Simulation summary

compound, symmetry, theory, G-modulus [GPa], Young's modulus of elasticity [GPa]
Ru2Ta, "Pnma, No. 62", r2SCAN, 120, 314
MnRu3Si8, C2/m, r2SCAN, 121, 300
Cu2O8Sr5, "I4/mmm, No. 139", r2SCAN, 48, 125
BH4K2, "P21/m, No. 11", r2SCAN, 3, 8
NOZr3, "R-3, No. 148", r2SCAN, 111, 281
Al3Dy, "R-3m, No. 166", r2SCAN, 59, 141
Cl6Rb2Sn, "Fm-3m, No. 225", r2SCAN+rVV10, 10, 25
Mn12Ge4N3, P4/m, r2SCAN, 48, 122
Na6OTe2, "Fm-3m, No. 225", r2SCAN+rVV10, 13, 32
F7KRb2Zn2, "I4/mmm, No. 139", r2SCAN, 24, 64
F16Mn7, "R-3, No. 148", r2SCAN+U, 26, 69
Hf2IrMn3, "R-3m, No. 166", r2SCAN, 89, 220
CoNbV, "Amm2, No. 38", PBEsol, 85, 226
Ni6SnTe2, "I-4m2, No. 119", r2SCAN, 34, 93
Ga2Mn5Si, "I4/mmm, No. 139", r2SCAN, 85, 209
Ni2RuSc6, "Immm, No. 71", r2SCAN, 32, 86
C14 Laves phase ScTc2, P63/mmc, r2SCAN, 34, 95
KMgP, "P63/mmc, No. 194", r2SCAN, 22, 54
Cd4TeSe3, P-43m, r2SCAN+rVV10, 14, 39
MoP4, "C2/c, No. 15", r2SCAN, 105, 254
NaSrBr3, R-3, r2SCAN+rVV10, 7, 19
CaNi4O6, "Cmcm, No. 63", r2SCAN, 77, 203
Ni17Zr2, "P63/mmc, No. 194", r2SCAN, 85, 225
sulvanite-type Cu3Te4V, -, r2SCAN+rVV10, 22.2, 56